Computed values

1. kotulskite (PdTe) (P6₃/mmc, No. 194), Hf_{Pd}, 1-in-16 replacement: DFT-r2SCAN density of states within about 0.4 eV of the Fermi energy 0.533 states/eV per atom